formula  space group  system  method  remark  result  measured
Zr4PN3  Pm-3m  -  PBEsol  -  bulk modulus B 216 GPa  -
PdSeO4  C2/c  +1.2% uniaxial strain along [100]  r2SCAN  -  calculated min. direct gap 1.837 eV  -
Al5 P4 Sb1  #119  -  PBEsol  without LO-TO splitting  highest-frequency Γ mode without LO–TO splitting 450 cm-1  -
SbVO4  C2  -  r2SCAN  -  lattice parameter b 5.732 Å; lattice parameter c 5.299 Å; density 3.942 g/cm3; average distance from each atom to its closest neighbor 1.753 Å; average distance d$_{avg}$ from Sb to the 4 nearest atoms 2.087 Å  SbVO4 (P42/mnm): density = 5980 kg/m³
Mn2 Mo1  #139  -  PET-OMat-S (machine-learned potential)  -  softest optical mode frequency at q = 0 (negative if unstable) 173.2 cm-1  -
Ba2 Ca2 Ge1 S8 Si1  #6  -  PBEsol  -  conduction-band effective mass 0.92 m0  -
B1 Ga4 Sb5  #119  -  HSEsol  -  calculated min. direct gap 0.451 eV  -
WInO4  Cmmm  +1% biaxial strain in the (001) plane  r2SCAN  -  density of states within about 0.2 eV of the Fermi energy 0.175 states/eV per atom; strain energy 2.309 meV atom⁻¹; ⟨σ$_∥$⟩ (tension positive) 3.081 GPa  -
Cd1 Mg2 Te4 Zn1  #6  (001) in-plane biaxial strain of -2.4%  PBEsol  -  volume 31.4 Å³/atom  -
C5 Si4 Ti1  #82  -  GFN1-xTB (tight binding)  -  elastic constant C$_{33}$ 267.8 GPa; elastic constant C$_{44}$ 124.1 GPa; VRH Poisson's ratio 0.278; speed of sound (longitudinal, polycrystalline) 9.819 km s⁻¹; aggregate shear-wave velocity V$_S$ 5.449 km s⁻¹; θ$_D$ from elastic constants 804.3 K  -
La2Cu  P-3m1  -  r2SCAN  -  volume 30.1 Å³/atom  -
layered perovskite Rb$_2$MgF$_4$  -  uniaxially strained by +1% along [100]  r2SCAN  -  volume 16.3 Å³/atom  -
As2 B3 P2 Sb1  #156  using the AlB$_3$P$_2$As$_2$ cell parameters  r2SCAN  -  softest optical mode frequency at q = 0 (negative if unstable) -57.76 cm-1  -
Cd2 Cu1 Ga1 Se4  #82  -  r2SCAN  -  formation energy from the elements -0.66 eV atom⁻¹  -
Mo5 Nb1 Ti2  #12  -  MACE-MPA-0 (machine-learned potential)  -  formation energy from the elements -0.10 eV atom⁻¹  -
Ag1 Te2 Y1  #12  -  EV93  -  hole effective mass (harmonic mean over directions) 0.258 m0  -